{"formula": "the 180° domain wall on (010) in polar orthorhombic (Pca21) HfO2", "case": "with the tetragonal pattern reversed and the polar layers shifted by half a cell, at -2% biaxial strain across the polar axis", "xc": "r²SCAN+rVV10", "mean bond length of Hf (inside a domain) [Å]": 2.125, "mean bond length of Hf (at the wall) [Å]": 2.126, "mean bond length of Hf (at the moving wall's transition state) [Å]": 2.155}